When LiLa₂AuO₂Te₂ (space group P4̄m2) is calculated with vdW-DF2, the energy of formation is -2.26 eV per atom.
We ran PET-OMat-S (machine-learned potential) on a 2D form of Ni₂SnTe₂ (remark: doubtful: it includes the strain energy of another functional's geometry) and found that its energy of formation is -0.25 eV per atom.
We ran r²SCAN on PbFCl-type LaSeF and found that its energy of formation is -3.36 eV per atom.
When Sc2NiPd (space group P4/mmm) (1 + 1 superlattice) is calculated with SevenNet-l3i5 (machine-learned potential), the energy of formation is -0.71 eV per atom.
We ran MS2 on CuInSeS (space group Pmm2) (1 + 1 superlattice) and found that its energy of formation is -0.43 eV per atom.
We ran RPA@r2SCAN on AgInS2 (space group R-3m) (remark: doubtful: it includes the strain energy of another functional's geometry) and found that its energy of formation is -0.58 eV per atom.
We ran PBEsol on CeAuGe (space group P6₃mc) and found that its energy of formation is -0.73 eV per atom.
We ran HSE06 on MnCoFe₆Pd₂Ni₂ (space group Pm) ((1,1) superlattice) (remark: doubtful: it includes the strain energy of another functional's geometry) and found that its energy of formation is -0.02 eV per atom.
When CuBSeS (space group P-4) (2 + 2 superlattice) is calculated with SevenNet-0+D3(BJ) (machine-learned potential), the energy of formation is -0.30 eV per atom.
We ran TPSS on SrRhNiBi₂ (space group P4/nmm) (remark: doubtful: it includes the strain energy of another functional's geometry) and found that its energy of formation is -0.33 eV per atom.
We ran PBEsol on TlInSb₄ (space group P6/mmm) ((2,2) superlattice) and found that its energy of formation is 0.06 eV per atom.
When TaMo₃ (space group Fm3̄m) is calculated with PET-OMAD-S (machine-learned potential), the energy of formation is -0.10 eV per atom.
We ran vdW-DF2 on Pt₂Cu₃Ag₃ (space group R3̄m) ((2,2) superlattice) (remark: doubtful: it includes the strain energy of another functional's geometry) and found that its energy of formation is 0.07 eV per atom.
We ran PBEsol on Ba2Ag2BiSb (space group P-3m1) (2 + 2 superlattice) and found that its energy of formation is -0.73 eV per atom.
We ran OFR2 on Ca₄CdPb₂ (space group R3̄m) (remark: doubtful: it includes the strain energy of another functional's geometry) and found that its energy of formation is -0.55 eV per atom.
We ran LDA on V2MnAl (space group P42/mmc) (remark: doubtful: it includes the strain energy of another functional's geometry) and found that its energy of formation is -0.22 eV per atom.